Calculated properties

Q: What does DFT-r2SCAN give for an Os atom occupying a Ga lattice site (Os(Ga)) in CuAu-I ordered In0.5Ga0.5As (space group P-4m2, no. 115) (In and Ga in alternate (001) planes (the real alloy is mostly random), charge +1) (remark: such values missed their lab check; one k-point can split like atoms by about 0.3 eV)?
A: The ΔE_B(As 3d) relative to the perfect crystal (initial state, mean of 4 atoms 2.4 Å from the defect centre) is 0.46 eV.